First-principles data

Crystal & System & Functional & Remark & Result \\
\hline
otherwise hydrogen-terminated Si(001) 2x1 surface & reaction SiH3* → SiH* + H2(g) (elimination from an adsorbed fragment; the group's H leaves with one of its own H atoms) at the two atoms of one dimer (Si-SiH3 and Si-H), lateral cell area of 2.36 nm² & transition-state theory on rev-vdW-DF2//r²SCAN+rVV10 & not checked against measurements & lg(k/s⁻¹) at 400 °C -1.2; lg(k/s⁻¹) at 600 °C 2.1; lg(k/s⁻¹) at 800 °C 4.2; lg(k/s⁻¹) at 1000 °C 5.7 \\
H-covered InP(001)-2×2 & reaction Ga(C2H5)3(g) + H* → Ga(C2H5)2* + C2H6(g) (exchange with a surface group; the molecule's C atom bonds to the surface group's H atom, and the rest of the molecule stays on the surface) at a surface P atom, one H on each dimer, 1.39 nm² cell & transition-state theory on ωB97M-V//r²SCAN+rVV10 & not checked against measurements & log10(k/s⁻¹) from the adsorbed state at 400 °C 3.8; log10(k/s⁻¹) from the adsorbed state at 550 °C 5.4; log10(k/s⁻¹) from the adsorbed state at 700 °C 6.5 \\
silanol-terminated SiO$_2$(101) in the α-cristobalite structure, α$_{OH}$ = 4.9 OH/nm² (single silanols only) & reaction O-H* + HfCp(NMe2)3 → O-Hf(NMe2)3* + CpH (first ligand exchange), lateral cell area of 1.63 nm² & transition-state theory on rev-vdW-DF2//r²SCAN+rVV10 & r2SCAN+rVV10 missed its lab check on barriers; a higher saddle may lie on the way & log10(k/s⁻¹) from the adsorbed state at 100 °C 4.0; log10(k/s⁻¹) from the adsorbed state at 200 °C 5.9; log10(k/s⁻¹) from the adsorbed state at 300 °C 7.1; log10(k/s⁻¹) from the adsorbed state at 400 °C 8.0 \\
clean Ir(111) & reaction NMe2* → MeN=CH2* + H* (ligand's decomposition on a metal; following HNMe2 → NMe2* + H), lateral cell area of 1.02 nm² & transition-state theory on rev-vdW-DF2//r²SCAN+rVV10 & - & lg(k/s⁻¹) at 100 °C 8.2; lg(k/s⁻¹) at 200 °C 9.2; lg(k/s⁻¹) at 300 °C 9.8; lg(k/s⁻¹) at 400 °C 10.2 \\
otherwise clean silicon (001) surface with (2×1) terraces separated by rebonded SB steps & reaction H* + H* → H2(g) (recombinative desorption) at two neighbouring rebonded atoms at a step's foot (Ge-H and Ge-H), lateral cell area of 4.73 nm² & transition-state theory on rev-vdW-DF2//r²SCAN+rVV10 & r2SCAN+rVV10 missed its lab check on barriers; a structure isn't fully relaxed; the steps were kept buckled, though a level form with spins is lower in some methods & lg(k/s⁻¹) at 400 °C 4.1; lg(k/s⁻¹) at 600 °C 6.2; lg(k/s⁻¹) at 800 °C 7.5; lg(k/s⁻¹) at 1000 °C 8.5 \\
Ge(001)-(2×1)-H surface with the in-plane lattice strained +1.5% from its unstrained value & reaction H* + H* → H2(g) (recombinative desorption) at neighbouring atoms of two dimers in one row (Ge-H and Ge-H), lateral cell area of 2.64 nm² & transition-state theory on RPBE//r²SCAN+rVV10 & r2SCAN+rVV10 missed its lab check on barriers & lg(k/s⁻¹) at 300 °C 1.2; lg(k/s⁻¹) at 400 °C 3.0; lg(k/s⁻¹) at 500 °C 4.3 \\
bare Cu2O(111) & ligand transfer O* + NbF5 → O-NbF4* + F*, which hands F to a top Cu atom (originally bonded to 1 O), 1.24 nm² cell & transition-state theory on RPBE//r²SCAN+rVV10 & not checked against measurements; a higher saddle may lie on the way; a ligand has nearly transferred in the adsorbed state; a lower path may exist; a spin crossing wasn't calculated; a surface atom is also pulled from its site; an electron probably moves on adsorption; its electronic state is in doubt; much of the barrier may be the way back from a partly reacted state; other bonds change too; the surface has already gained unpaired spins & log10(k/s⁻¹) from the adsorbed state at 150 °C 6.0; log10(k/s⁻¹) from the adsorbed state at 250 °C 7.5; log10(k/s⁻¹) from the adsorbed state at 350 °C 8.6 \\
β-Si$_3$N$_4$(0001) with a mixed termination of 6.0 NH$_2$ nm⁻² and 6.0 NH nm⁻² & etch step (*N)2(*NH)Si(CH3) + HF(g) + H2O(g) → (*N)2(*NH)SiF + CH4(g) + H2O(g) (HF replacing CH3, with H2O as the proton's relay), 1.50 nm² slab model & transition-state theory on r²SCAN+rVV10 & this method missed its lab check on barriers & log10(k/s⁻¹) for barrier crossing from the adsorbed state at 25 °C -18.1; log10(k/s⁻¹) for barrier crossing from the adsorbed state at 250 °C -5.0; log10(k/s⁻¹) for barrier crossing from the adsorbed state at 600 °C 2.0 \\
clean Si(001)-(2×1) & reaction SiH2Cl2(g) → SiHCl2* + H* (dissociative adsorption; SiHCl2 goes to the P atom and H to the Si atom) at the two atoms of one dimer (bare Si and bare P), lateral cell area of 2.36 nm² & transition-state theory on rev-vdW-DF2//r²SCAN+rVV10 & r2SCAN+rVV10 missed its lab check on barriers; a lower path may exist & log10(k/s⁻¹) from the adsorbed state at 800 °C 9.0; log10(k/s⁻¹) from the adsorbed state at 1000 °C 9.4 \\
a-HfF$_4$ & ligand transfer F* + Si(CH3)4 → CH3* + SiF(CH3)3, which hands CH3 to a top Hf atom (originally bonded to 6 F), A = 1.39 nm² per surface cell & transition-state theory on r²SCAN+rVV10 & this method missed its lab check on barriers; one site of one small amorphous model; the barrier may be largely the molecule's release from another site & log10(k/s⁻¹) from the adsorbed state at 150 °C -4.4; log10(k/s⁻¹) from the adsorbed state at 250 °C -1.4; log10(k/s⁻¹) from the adsorbed state at 350 °C 0.6 \\